{"formula": "bare Mo(110) vs. methylated amorphous SiO2 standing in for SiOCH, σ(Si-CH3) = 2.8 nm⁻², σ(OH) = 1.4 nm⁻²", "case": "initial uptake of MoCl5 after the inhibitor acetylacetone (enol) (100 Pa; a full layer wherever it stays), precursor supplied at 10 Pa", "xc": "transition-state theory on optB88-vdW//r2SCAN+rVV10 (no better than guessing on published processes)", "remark": "r2SCAN+rVV10 missed its lab check on sticking probabilities; first steps on ideal surfaces, not a film's selectivity; one patch of a glass that a learned potential made; the limits are for a further step that takes 1 s or no time; the slab may have a lower form; this approach missed its lab check on selectivity; uptake on Mo(110) is rough", "minimum log10 ratio of the uptake rate on Mo(110) to that on SiOCH at 250 °C": -2.3, "minimum log10 ratio of the uptake rate on Mo(110) to that on SiOCH at 400 °C": -4.8, "minimum log10 ratio of the uptake rate on Mo(110) to that on SiOCH at 550 °C": -6.3, "log10(uptake rate on Mo(110) / uptake rate on SiOCH) at 250 °C, upper limit": 2.3, "log10(uptake rate on Mo(110) / uptake rate on SiOCH) at 400 °C, upper limit": 1.2, "log10(uptake rate on Mo(110) / uptake rate on SiOCH) at 550 °C, upper limit": 1.0}